Simulation summary

- bond-breaking step that turns adsorbed CHCCHC into adsorbed CCHCC plus hydrogen adatom on Al/Ir-terminated IrAl(110): rev-vdW-DF2 (remark: not checked against measurements) ΔE_rxn (species adsorbed separately) 0.43 eV
- CH₃CH(CH₃)C(CH₃)CH₃(a) → CH₃C(CH₃)C(CH₃)CH₃(a) + H(a) on the Ru(0001) facet: rev-vdW-DF2 (remark: not checked against measurements) ΔE_rxn (species adsorbed separately) -0.49 eV
- Mo(C₆H₆)* → Mo* + C₆H₆* on the Mo(321) surface: rev-vdW-DF2 (remark: this method puts whole depositions too far uphill) ΔE_rxn (species adsorbed separately) 0.14 eV
- reaction Ni(acac)* → Ni* + acac* on Ni/Si-terminated NiSi(111), acac: acetylacetonate: rev-vdW-DF2 (remark: this method puts whole depositions too far uphill) ΔE_rxn (species adsorbed separately) -0.37 eV
- CH₃CH(CH₂)OH(a) → CH₃C(CH₂)OH(a) + H(a) on the Cu(111) facet: r2SCAN+rVV10//rev-vdW-DF2 (remark: not checked against measurements) ΔE_rxn (species adsorbed separately) -0.12 eV
- decomposition of SiH₂N(CH₃)₂* to N(CH₃)₂* + SiH₂* on the Si-terminated (101̄1) facet of hexagonal-phase MoSi₂: rev-vdW-DF2 (remark: not checked against measurements; the surface itself rearranges) ΔE_rxn (species adsorbed separately) -0.05 eV
- SiI₃CH₃* → SiI₂CH₃* + I* on the Si-terminated NbSi₂(101̄2) surface: optB88-vdW//rev-vdW-DF2 (remark: not checked against measurements; an adsorbed state has a lower form, perhaps behind a barrier) ΔE_rxn (species adsorbed separately) -1.36 eV
- 2×1-reconstructed clean Si(001) surface at −3.0% biaxial in-plane strain, reaction Sb (second layer) + Si (top layer) → Sb (top layer) + Si (second layer) (direct exchange between the top two layers; the two bonded atoms swap places directly, with no adatom or vacancy to help), 2.22 nm² surface cell: HSE06-D3(BJ)//r2SCAN+rVV10 (remark: not checked against measurements) E_rxn -1.23 eV
- amorphous Si₃N₄ substrate covered with NH₂ at 4.3 per nm² and NH at 4.3 per nm², etch step (*N)3Si(NH2) + HF(g) → (*N)2SiF(NH2) + *NH (HF breaking the Si-N back bond, with a neighbouring group of the surface as the proton's relay), four-coordinate Si site, Si-N = 1.73/1.73/1.79/1.79 Å in the initial state, 1.79 Å bond dissociates, 1.16 nm² periodic cell: r2SCAN+rVV10 (remark: not checked against measurements; its edge-sharing tetrahedra may be unusually reactive; one patch of a glass that a learned potential made; one site of one small amorphous model; the surface is metastable, as it has a lower form) ΔE_rxn from isolated reactants to product -2.14 eV
- hydroxylated (1̄11) surface of monoclinic HfO₂, bearing 2.3 terminal and 2.3 bridging OH groups per square nanometre, reaction O-HfCl3* + OH → O-HfCl2(OH)* + Cl (ligand's substitution by a radical; following O-H* + HfCl4 → O-HfCl3* + HCl; the grafted Hf is bonded to two O and one OH of the surface), 1.31 nm² surface cell: RPBE//r2SCAN+rVV10 (remark: not checked against measurements) reaction energy ΔE, separated reactants → separated products -0.88 eV
- adsorbate-free Au(111), reaction SiMe3(NMe2) → SiMe3* + NMe2* (dissociative adsorption), 1.16 nm² surface cell: r2SCAN+rVV10 (remark: not checked against measurements; a structure isn't fully relaxed) energy of reaction, from isolated reactants to product 0.38 eV
- Si(100)-2×1:H, with a single H on every dimer atom, reaction HfCpCl3 → Hf(C5H5)Cl2* + Cl* (opening one of the surface's Si-Si bonds; HfCpCl3 = trichloro(cyclopentadienyl)hafnium), 1.18 nm² supercell: ωB97M-V//r2SCAN+rVV10 (remark: not checked against measurements) ΔE_r for forming the adsorbed products from the non-interacting reactants 0.32 eV
- HCO* ⟶ CH* + O* at the Al-terminated (110) facet of γ-phase TiAl: optB88-vdW//rev-vdW-DF2 (remark: not checked against measurements) ΔE_rxn (species adsorbed separately) -2.16 eV
- conversion of adsorbed CH₂CHC and adsorbed oxygen into adsorbed CHCHC and adsorbed OH on Rh(111): optB88-vdW//rev-vdW-DF2 (remark: not checked against measurements) ΔE_rxn (species adsorbed separately) 0.38 eV
- the reaction CH3CH* → CH3* + CH* on Ni(111): RPBE//rev-vdW-DF2 (remark: not checked against measurements) ΔE_rxn (species adsorbed separately) 0.15 eV
- amorphous Al2O3 with 7.2 OH per nm², reaction [C6H6N]* + Mo(MeCp)(CO)2(NO) → [C6H6N]Mo(MeCp)(CO)(NO)* + CO (Mo(MeCp)(CO)2(NO) = dicarbonyl(methylcyclopentadienyl)(nitrosyl)molybdenum) at a full inhibitor layer of aniline (bound by aniline + OH* → C6H6N* + H2O; 4.5 per nm²), less one molecule per cell,, 1.11 nm² cell: HSE06-D3(BJ)//r2SCAN+rVV10 (remark: not checked against measurements; one patch of a glass that a learned potential made; the slab has a lower form) ΔE_r for forming the adsorbed products from the non-interacting reactants 0.36 eV, overall reaction energy, separated reactants to separated products 0.48 eV
- surface step AlH₃Cl* + NiCl* → AlH₂Cl* + NiHCl* on the Al/Ni-terminated (110) face of NiAl: optB88-vdW//rev-vdW-DF2 (remark: this method puts whole depositions too far uphill) ΔE_rxn (species adsorbed separately) -0.22 eV
- conversion of adsorbed NH₃ and adsorbed fluorine into adsorbed NH₂ and adsorbed HF on W(110): RPBE//rev-vdW-DF2 (remark: not checked against measurements) ΔE_rxn (species adsorbed separately) 0.73 eV
- reaction HMe-amd* → Me-amd* + H* on Co/Si-terminated CoSi(100), HMe-amd: N,N'-dimethylacetamidine, Me-amd: N,N'-dimethylacetamidinate: optB88-vdW//rev-vdW-DF2 (remark: not checked against measurements) ΔE_rxn (species adsorbed separately) -0.51 eV
- the reaction Ta(CH3)(NH2)Cl2* → Ta(NH2)Cl2* + CH3* on N-terminated ε-TaN(10-11): RPBE//rev-vdW-DF2 (remark: this method puts whole depositions too far uphill) ΔE_rxn (species adsorbed separately) -0.69 eV
- conversion of adsorbed CHCHCHCHC(CH)O and adsorbed oxygen into adsorbed CHCHCHCHC(C)O and adsorbed OH on Ir(211): rev-vdW-DF2 (remark: not checked against measurements) ΔE_rxn (species adsorbed separately) 0.16 eV
- fluorinated (110) face of rutile-phase SnO₂ carrying 9.3 fluorine atoms per square nanometer, ligand transfer F* + AlCl(CH3)2 → CH3* + AlFCl(CH3), which hands CH3 to a top Sn atom (originally bonded to 5 O and 1 F), 1.29 nm² surface cell: RPBE//r2SCAN+rVV10 (remark: not checked against measurements; other bonds change too; sensitive to the slab's thickness) overall reaction energy, separated reactants to separated products -1.29 eV, E(adsorbed products) − E(separated reactants) -0.98 eV, energy of the desorbed gaseous product relative to its adsorbed state -0.31 eV
- *SiCl₂CH₂CHCH₂ → *CH₂CHCH₂ + *SiCl₂ on the Si-terminated (111) facet of NiSi₂: optB88-vdW//rev-vdW-DF2 (remark: not checked against measurements) ΔE_rxn (species adsorbed separately) 0.55 eV
- normal-density amorphous SiO₂ generated by bond switching, reaction Si-O + NH3 → Si-NH2 + H-O of one molecule with one Si-O bond, site selected for a low-lying product state, Si–O distance 1.64 Å, first shell of 4 O for the attacked Si and 2 Si for the leaving O, Si–O–Si = 143°: r2SCAN+rVV10 (remark: this method missed its lab check on reaction energies; the glass is a bond-switching model) Δ_rE relative to the infinitely separated molecule and glass, negative if exoergic -0.44 eV